First-principles data

PET-OMAD-S (machine-learned potential) gives the (100) facet of VIrO4 in Cmmm (9.4 Å film) a specific surface energy of 1.22 J/m^2.
PET-MAD-S 1.6 (machine-learned potential) gives the (10-10) surface of Hf2CN in P-3m1 (11.0 Å film) a specific surface energy of 2.85 J/m^2.
PET-OMat-S (machine-learned potential) gives the (110) facet of NbN in I4_1md (6.2 Å film) a specific surface energy of 2.56 J/m^2.
CHGNet 0.3.0 (machine-learned potential) predicts that the (0001) facet of NbGe2 in P6_222 (11.4 Å film) has a specific surface energy of 0.70 J/m^2.
AM05 gives the (100) facet of In4GaPAs4 in I-4m2 (8.4 Å film) a specific surface energy of 0.54 J/m^2.
PET-OMAD-S (machine-learned potential) gives the (010) facet of NiSi in Pmmn (6.5 Å film) a specific surface energy of 1.88 J/m^2.
DFT-PBE gives the (110) facet of rock-salt HfC (4.9 Å film) (remark: doubtful: it includes the strain energy of another functional's geometry) a specific surface energy of 3.71 J/m^2. When HfC (phase not stated) is measured, the mean surface energy is 2.13 J/m² (1723 K, multiphase equilibrium).
EAM (force field) predicts that the (110) facet of TiAu4 in I4/m (4.5 Å film) has a specific surface energy of 1.15 J/m^2.
DFT-PBE predicts that the (101) facet of CuO in P4_2/mmc (7.7 Å film) has a specific surface energy of 0.59 J/m^2.
DFT-PBEsol predicts that the (100) facet of BaSrSi4 in I-4m2 (6.7 Å film) has a specific surface energy of 0.88 J/m^2.
DFT-PBEsol gives the (100) surface of Al3Sn in I4/mmm (4.3 Å film) a specific surface energy of 0.73 J/m^2.
DFT-PBEsol gives the (110) surface of Th in Fm-3m (8.8 Å film) a specific surface energy of 1.42 J/m^2.